Computed values

ωB97X-D3(BJ) gives vapor-phase SiF2 insertion into a bond of MoBr4 producing Mo(SiBrF2)Br3 a Mo-Br distance (broken bond, in the product) of 3.81 Å, a Mo-Br Mayer bond order (broken bond, in the product) of 0.07, a Mo-Si distance (new bond in the product) of 2.43 Å, a Mo-Si Mayer bond order (new bond in the product) of 1.03, a Si-Br distance (new bond in the product) of 2.20 Å and a Si-Br Mayer bond order (new bond in the product) of 1.17. ωB97X-D3(BJ) gives the transition structure for formation of MoBr3I and SiH2BrI via gas-phase ligand exchange of MoBr4 with SiH2I2 (on the triplet surface) a Mo-Br distance (breaking bond) of 2.63 Å, a Mo-Br Mayer bond order (breaking bond) of 0.59, a Si-I distance (breaking bond) of 2.69 Å, a Si-I Mayer bond order (breaking bond) of 0.65, a Mo-I distance (forming bond) of 2.62 Å and a Mo-I Mayer bond order (forming bond) of 0.93. ωB97X-D3(BJ) gives the transition structure for formation of MoO2(CH3)Br and In(CH3)2Br via gas-phase ligand exchange of MoO2Br2 with In(CH3)3 (singlet-state reaction) a Mo-Br distance (breaking bond) of 2.40 Å, a Mo-Br Mayer bond order (breaking bond) of 1.07, a In-C distance (breaking bond) of 2.21 Å, a In-C Mayer bond order (breaking bond) of 0.79, a Mo-C distance (forming bond) of 3.02 Å and a Mo-C Mayer bond order (forming bond) of 0.25. ωB97X-D3(BJ) gives the transition state of the gas-phase ligand exchange MoO2Br2 + TiCl4 → MoO2BrCl + TiBrCl3 (singlet path, step 2 of 2) a Mo-Br distance (bond that the reaction breaks) of 3.03 Å, a Mo-Br Mayer bond order (bond that the reaction breaks) of 0.29, a Ti-Cl distance (bond that the reaction breaks) of 2.92 Å, a Ti-Cl Mayer bond order (bond that the reaction breaks) of 0.22, a Mo-Cl distance (bond that the reaction forms) of 2.32 Å and a Mo-Cl Mayer bond order (bond that the reaction forms) of 0.83.